First-principles data

At the PBEsol ΔSCF on r2SCAN+rVV10 geometries level, an F atom (bonded to Hf of the surface; accepting an H bond from O) of reacted HF (split into F (on Hf) and H (on O)) on amorphous HfO2 with 6.7 OH per nm² (coverage 0.84 per nm²) (remark: its lab check passed, but had no case like this; one small patch, and a learned potential made the glass; other products may be lower) shows a F 1s BE (vs. E_vac of the adsorbate-free surface, one-point calibration to experiment) of 688.76 eV.